DFT results

crystal	system	method	remark	result
α-cristobalite SiO2(101) with 4.9 single silanols per nm²	etch step (*O)3SiF + FNO(g) → (*O)2SiF2 + *ONO (FNO breaking the Si-O back bond), 1.63 nm² cell	RPBE//r²SCAN+rVV10	r2SCAN+rVV10 missed its lab check on barriers; a lower path may exist	E(TS) − E(adsorbed state) 1.19 eV; transition state energy with respect to the separated reactants 1.06 eV; Ea,rev -0.11 eV; effective barrier, defined as the largest rise from any state to a later state 1.34 eV
otherwise H-terminated Si0.75Ge0.25(001)-(2×1)	reaction Cl* + H* → HCl(g) (recombinative desorption) at the two atoms of one dimer (Si-Cl and Si-H), surface supercell of 2.41 nm²	r²SCAN+rVV10	this method missed its lab check on barriers; no saddle was found; one random arrangement of the alloy	forward reaction barrier, Ea,fwd 3.04 eV
hydroxylated (0001) surface of α-Al2O3 with a bridging OH density of 15.3 nm⁻²	reaction O-H* + SiH3(NiPr2) → O-SiH3* + HNiPr2 (first ligand exchange), surface supercell of 1.37 nm²	rev-vdW-DF2//r²SCAN+rVV10	r2SCAN+rVV10 missed its lab check on barriers	barrier height referenced to the adsorbed state 0.94 eV; ETS relative to separated reactants 0.37 eV; reverse activation energy from the adsorbed products 1.42 eV; Ea,overall incl. desorption (largest energy increase from any state to a later one) 0.94 eV
amorphous HfO2 with 6.7 OH per nm²	reaction C6H12BO3* + H* → C6H13BO3 at a full inhibitor layer of pinacolborane (bound by HBpin + H* → BC6H12O2* + H2; 3.3 per nm²), 1.19 nm² cell	rev-vdW-DF2//r²SCAN+rVV10	r2SCAN+rVV10 missed its lab check on layers' densities and losses; one patch of a glass that a learned potential made	activation energy (E_act) 1.11 eV; ΔE_rxn to the adsorbed products 0.75 eV; ΔE_rxn (separated products) 1.97 eV; by-product desorption energy 1.23 eV
bare TiN(100) slab	reaction Mo(NtBu)2(NMe2)2 → C12H29MoN4* + H* (by C-H scission, with the H going to the surface's N; Mo(NtBu)2(NMe2)2 = bis(tert-butylimido)bis(dimethylamido)molybdenum), supercell area of 1.78 nm²	rev-vdW-DF2//r²SCAN+rVV10	r2SCAN+rVV10 missed its lab check on barriers; other bonds change too	surface reaction barrier starting from the adsorbed state 1.84 eV; ETS relative to the separated reactants -1.67 eV
(2×1) Si(100) with Cl on every dimer atom, one each	etch step (*Si)2SiCl2 → the surface without it + SiCl2(g) (SiCl2 leaving; once the site has reacted with 1 Cl2), cell area 1.18 nm²	HSE06-D3(BJ)//r²SCAN+rVV10	r2SCAN+rVV10 missed its lab check on barriers; includes the strain of a crowded layer	ΔE‡ 1.48 eV; reverse activation energy from the adsorbed products 0.11 eV; Ea,overall (largest rise from any state to a later one, incl. desorption) 1.76 eV
amorphous Si3N4 surface with 4.3 NH2 nm⁻² and 4.3 NH nm⁻²	reaction N-[C4H8O]* + Hf(OtBu)4 → N-Hf(OtBu)3* + [C4H8O]OtBu* (Hf(OtBu)4 = tetrakis(tert-butoxo)hafnium) at a full inhibitor layer of butanal (bound by butanal → C4H8O*; 0.9 per nm²), supercell area of 1.16 nm²	rev-vdW-DF2//r²SCAN+rVV10	not checked against measurements; a higher saddle may lie on the way; an unconfirmed saddle; crowded by its periodic images; its edge-sharing tetrahedra may be unusually reactive; one patch of a glass that a learned potential made; the slab has a lower form	surface reaction barrier starting from the adsorbed state 2.66 eV
Si0.5Ge0.5(100)-2×1 capped with one H per dimer atom	etch step (*Ge)GeF3 + HF(g) → *GeH + GeF4(g) (HF breaking the last Ge-Ge back bond; once the site has reacted with 2 HF), cell area 1.22 nm²	r²SCAN+rVV10	this method missed its lab check on barriers; a lower path may exist; one random arrangement of the alloy	E(TS) − E(adsorbed state) 2.07 eV; transition state energy with respect to the separated reactants 1.63 eV; reverse activation energy from the adsorbed products 1.58 eV
Cu2O(100) with a bridging OH density of 5.6 nm⁻², as a model of the native oxide on Cu	reaction OH* + AcOH → OAc* + H2O (AcOH = acetic acid), supercell area of 1.43 nm²	optB88-vdW//r²SCAN+rVV10	r2SCAN+rVV10 missed its lab check on barriers	surface reaction barrier starting from the adsorbed state 0.51 eV; ETS relative to the separated reactants -0.39 eV
amorphous InGaZnO4 surface with an OH density of 6.9 nm⁻²	etch step HF(g) → F (on 1 In) + H (on 1 O) (HF splitting its H-F bond, starting over In and O), cell area 1.16 nm²	r²SCAN+rVV10	not checked against measurements; no saddle was found; one patch of a glass that a learned potential made; the surface is metastable, as it has a lower form	activation energy referenced to the starting configuration of the path 0.00 eV
bare Co(0001) surface	reaction EtOH → C2H5O* + H* (by C-H scission; EtOH = ethanol), supercell area of 0.84 nm²	optB88-vdW//r²SCAN+rVV10	r2SCAN+rVV10 missed its lab check on barriers	surface reaction barrier starting from the adsorbed state 0.94 eV; ETS relative to the separated reactants 0.25 eV
NH2- and H-covered AlN(10-10), each outermost Al bearing one NH2 and each outermost N one H	reaction N-H* + Hf(NMe2)4 → N-Hf(NMe2)3* + HNMe2 (first ligand exchange), surface supercell of 0.93 nm²	RPBE//r²SCAN+rVV10	r2SCAN+rVV10 missed its lab check on barriers; a higher saddle may lie on the way; crowded by its periodic images	barrier height referenced to the adsorbed state 1.30 eV; ETS relative to separated reactants 2.53 eV; reverse activation energy from the adsorbed products 1.04 eV; Ea,overall incl. desorption (largest energy increase from any state to a later one) 2.53 eV
fluorinated monoclinic ZrO2(-111) surface at a F coverage of 18.0 nm⁻²	ligand transfer F* + Si(CH3)4 → CH3* + SiF(CH3)3, which hands CH3 to a top Zr atom (originally bonded to 5 F and 3 O), cell area 1.33 nm²	HSE06-D3(BJ)//r²SCAN+rVV10	r2SCAN+rVV10 missed its lab check on barriers; a higher saddle may lie on the way; a lower path may exist; other bonds change too; the starting site has a lower form; the surface is metastable, as it has a lower form	E(TS) − E(adsorbed state) 1.58 eV; transition state energy with respect to the separated reactants 1.08 eV; reverse activation energy from the adsorbed products 1.06 eV
bare (10-10) face of hexagonal wurtzite ZnO	ligand transfer O* + SO2Cl2 → O-SO2Cl* + Cl*, which hands Cl to a top Zn atom (originally bonded to 3 O), cell area 1.34 nm²	r²SCAN+rVV10	not checked against measurements	E(TS) − E(adsorbed state) 0.43 eV; transition state energy with respect to the separated reactants -0.38 eV; Ea,rev 2.74 eV; effective barrier, defined as the largest rise from any state to a later state 0.43 eV
Si(001)-2x1:H	reaction C (second layer) + Si (top layer) → C (top layer) + Si (second layer) (direct exchange between the top two layers; the two bonded atoms swap places directly, with no adatom or vacancy to help), surface supercell of 2.36 nm²	r²SCAN+rVV10	not checked against measurements; a spin crossing wasn't calculated; a structure isn't fully relaxed; its electronic state is in doubt	forward reaction barrier, Ea,fwd 3.01 eV; reverse reaction barrier 3.45 eV
bare W(110) surface	reaction Mo(C6H6)2 → C12H11Mo* + H* (by C-H scission) at a full inhibitor layer of aniline (bound by aniline → C6H6N* + ½ H2; 2.0 per nm²), supercell area of 1.48 nm²	r²SCAN+rVV10	not checked against measurements; a spectator ligand has slipped on or left its metal; an unconfirmed saddle; other bonds change too	surface reaction barrier starting from the adsorbed state 1.28 eV
H-covered Ge(110)	reaction SnH4(g) + H* → SnH3* + H2(g) (exchange with a surface group; the two bonds swap partners) at a surface Ge atom, 1.36 nm² cell	HSE06-D3(BJ)//r²SCAN+rVV10	not checked against measurements	barrier height referenced to the adsorbed state 1.79 eV; ETS relative to separated reactants 1.53 eV; Ea,overall incl. desorption (largest energy increase from any state to a later one) 1.79 eV
otherwise H-covered GaN(0001)	reaction SiH2(g) + NH2* → NH(SiH3)* (insertion in a surface bond) at a surface Ga atom, H on three top atoms in four, a neighbouring Ga bears H, 1.05 nm² cell	r²SCAN+rVV10	not checked against measurements; a higher saddle may lie on the way; the surface rearranged as it relaxed	barrier height referenced to the adsorbed state 3.28 eV; reverse reaction barrier 2.65 eV
otherwise clean GaN(10-10), with one Al atom in the nearest like top site that isn't bonded to the site	reaction H* + H* → H2(g) (recombinative desorption) at two bonded surface atoms (Ga-H and N-H), 1.32 nm² cell	ωB97M-V//r²SCAN+rVV10	r2SCAN+rVV10 missed its lab check on barriers	forward reaction barrier, Ea,fwd 2.69 eV; reverse activation energy from the adsorbed products 0.83 eV
clean Si(001)-2×1 with −1.5% in-plane biaxial strain	reaction Ga (second layer) + Si (top layer) → Ga (top layer) + Si (second layer) (direct exchange between the top two layers; the two bonded atoms swap places directly, with no adatom or vacancy to help), surface supercell of 2.29 nm²	r²SCAN+rVV10	not checked against measurements	activation barrier relative to an intermediate 1.16 eV; reverse reaction barrier 1.64 eV
bare Mo(110) surface	reaction iPrOH → OiPr* + H* (by O-H scission; iPrOH = isopropanol), supercell area of 1.12 nm²	RPBE//r²SCAN+rVV10	r2SCAN+rVV10 missed its lab check on barriers	surface reaction barrier starting from the adsorbed state 0.38 eV; ETS relative to the separated reactants 0.25 eV
bare Pt(111)	reaction Hf(MeCp)2Me2 → C14H19Hf* + H* (by C-H scission; Hf(MeCp)2Me2 = dimethylbis(methylcyclopentadienyl)hafnium), 1.07 nm² cell	optB88-vdW//r²SCAN+rVV10	r2SCAN+rVV10 missed its lab check on barriers; a lower path may exist; a lower, reacted state exists; its electronic state is in doubt	surface reaction barrier starting from the adsorbed state 0.56 eV
chlorinated rutile TiO2(110), with 2.6 terminal Cl and 2.6 bridging Cl per nm²	etch step *TiCl2 + HCl(g) → *TiCl2-Cl + H (on 1 O) (HCl splitting its H-Cl bond), at a site where one Ti atom starts bonded to O at 1.83, O at 1.84, O at 1.96, O at 2.01, Cl at 2.47, Cl at 2.50 Å, 1.15 nm² cell	r²SCAN+rVV10	not checked against measurements; a higher saddle may lie on the way; includes the strain of a crowded layer; sensitive to the slab's thickness; the saddle covers only a later part of the step	E(TS) − E(adsorbed state) 1.31 eV; transition state energy with respect to the separated reactants 0.62 eV; effective barrier, defined as the largest rise from any state to a later state 1.31 eV
bare InAs(110) surface	reaction Al(CH3)3(g) → Al(CH3)2* + CH3* (dissociative adsorption; Al(CH3)2 goes to the As atom and CH3 to the In atom) at two bonded surface atoms (bare In and bare As), surface supercell of 1.57 nm²	r²SCAN+rVV10	this method missed its lab check on barriers	barrier height referenced to the adsorbed state 0.55 eV; ETS relative to separated reactants -0.70 eV; reverse reaction barrier 0.36 eV
hydroxylated bixbyite In2O3(111) with 3.4×10¹⁴ cm⁻² bridging OH groups	reaction O-H* + SiH(NMe2)3 → O-SiH(NMe2)2* + HNMe2 (first ligand exchange), surface supercell of 1.78 nm²	r²SCAN+rVV10	this method missed its lab check on barriers	barrier height referenced to the adsorbed state 0.47 eV; ETS relative to separated reactants -0.66 eV; reverse activation energy from the adsorbed products 1.38 eV; Ea,overall incl. desorption (largest energy increase from any state to a later one) 0.48 eV
bare Cu(111) surface	reaction Si(nPr)Cl3 → SiC3H7Cl2* + Cl* (Si(nPr)Cl3 = trichloro(propyl)silane), supercell area of 0.88 nm²	r²SCAN+rVV10	this method missed its lab check on barriers	surface reaction barrier starting from the adsorbed state 1.01 eV; ETS relative to the separated reactants 0.26 eV
amorphous Si2N2O (1.7 NH2/nm², 3.4 OH/nm², 3.4 NH/nm²)	reaction N-H* + BCl3 → N-BCl2* + HCl, supercell area of 1.18 nm²	ωB97M-V//r²SCAN+rVV10	r2SCAN+rVV10 missed its lab check on barriers; includes a surface proton's move; its edge-sharing tetrahedra may be unusually reactive; one patch of a glass that a learned potential made; the slab has a lower form	surface reaction barrier starting from the adsorbed state 0.80 eV